We ran DFT (PBEsol) on Al2Rb2Se3S in Pm, no. 6 and found that its RbAlS2–RbAlSe2 mixing energy (Ama2 endmembers as reference) is -1.307 meV atom⁻¹.